Computed values

Li8Ag4Bi3Sb in P-43m
functional: DFT-PBEsol
highest zone-centre vibration of the computed cell: 309.0 cm⁻¹

ordered Sn<sub>0.375</sub>Si<sub>0.625</sub> in I-42m
functional: GFN1-xTB (tight binding)
highest zone-centre vibration of the computed cell: 416.1 cm⁻¹

zinc blende ZnSe in F-43m
functional: DFT-PBEsol
highest zone-centre vibration of the computed cell: 215.3 cm⁻¹

Zr3SnO8 in I-42m
functional: MACE-MPA-0+D3(BJ) (machine-learned potential)
highest zone-centre vibration of the computed cell: 695.1 cm⁻¹

Al<sub>2</sub>Ga<sub>2</sub>N<sub>2</sub>AsP in P2
functional: PET-OMAD-S (machine-learned potential)
highest zone-centre vibration of the computed cell: 541.9 cm⁻¹
energy of mixing from GaAlNAs and GaAlNP in the P2221 structure: 3.431 meV/atom

ordered SrHf<sub>0.25</sub>Zr<sub>0.25</sub>Ti<sub>0.5</sub>O<sub>3</sub> in Pmm2
functional: MACE-MPA-0 (machine-learned potential)
highest zone-centre vibration of the computed cell: 848.7 cm⁻¹

Li2Zn2AsP in P-4m2
functional: PBEsol+D3
highest zone-centre vibration of the computed cell: 419.4 cm⁻¹
energy of mixing from LiZnP and LiZnAs in the F-43m structure: 4.508 meV/atom

ordered Sc<sub>0.75</sub>Al<sub>0.25</sub>N in Pm-3m
functional: DFT-PBE
highest zone-centre vibration of the computed cell: 548.8 cm⁻¹

In<sub>3</sub>Mg in R-3m
functional: PET-OMAD-S (machine-learned potential)
highest zone-centre vibration of the computed cell: 162.7 cm⁻¹

ordered AlTa<sub>0.5</sub>Nb<sub>0.5</sub>O<sub>4</sub> in Cm
functional: MACE-MPA-0 (machine-learned potential)
highest zone-centre vibration of the computed cell: 959.2 cm⁻¹

ordered Sn<sub>0.5</sub>Si<sub>0.5</sub>C in P-4m2
functional: LAK
highest zone-centre vibration of the computed cell: 740.3 cm⁻¹
energy of mixing from SiC and SnC in the F-43m structure: 139.5 meV/atom

ordered Ga<sub>0.5</sub>Al<sub>0.5</sub>As<sub>0.75</sub>P<sub>0.25</sub> in Fmm2
functional: GFN1-xTB (tight binding)
highest zone-centre vibration of the computed cell: 382.1 cm⁻¹
energy of mixing from GaAlP2 and GaAlAs2 in the P-4m2 structure: -18.52 meV/atom